LaPtInGa2 [#129] by DFT-PBEsol -> bulk modulus B 92 GPa
Sn2HgBi2 (001) surface [#2], 17.2 Å film by HSE12 (remark: doubtful) -> electron work function 4.16 eV